formula & system & functional & result \\
\hline
water-solvated [Ru(H2PO4)2(OH)(H2O)3] complex & octahedral, doublet, ligand bound by 2 phosphoryl O, protonated at phosphoryl O ×4; ligand, in any protonation state: phosphate & ωB97M-V/SMD//B3LYP-D4 with no outer waters & intrinsic atomic orbital (IAO) charge of the Ru atom 1.33 e; avg. IAO charge on a bound H2PO4 ligand -0.67 e; mean IAO fragment charge per aquo ligand 0.16 e; IAO charge on the hydroxide ligand -0.48 e; partial charge on the most positive H atom from intrinsic atomic orbital analysis 0.445 e; electron spin population at the ruthenium centre 0.85 \\
[Ru(C2H6NO)(C2H7NO)(H2O)2]²⁺ complex in water & octahedral, doublet, ligand bound by 1 alcohol O, 1 alcohol OH and 2 amine N, protonated at coordinated alcohol O; ligand, in any protonation state: ethanolamine & ωB97M-V/SMD//B3LYP-D4 with no outer waters & intrinsic atomic orbital (IAO) charge of the Ru atom 1.21 e; IAO-derived net charge of bound C2H7NO 0.52 e; IAO-derived net charge of bound C2H6NO -0.10 e; mean IAO fragment charge per aquo ligand 0.19 e; partial charge on the most positive H atom from intrinsic atomic orbital analysis 0.445 e; electron spin population at the ruthenium centre 0.84 \\
aqueous [Ru(C2H3O2)2(OH)(H2O)3] & octahedral, doublet, ligand bound by 2 carboxyl O; ligand, in any protonation state: acetate & ωB97M-V/SMD//B3LYP-D4 with no outer waters & intrinsic atomic orbital (IAO) charge of the Ru atom 1.32 e; mean intrinsic atomic orbital charge per acetate ligand -0.59 e; mean IAO fragment charge per aquo ligand 0.12 e; IAO charge on the hydroxide ligand -0.50 e; partial charge on the most positive H atom from intrinsic atomic orbital analysis 0.444 e; electron spin population at the ruthenium centre 0.87 \\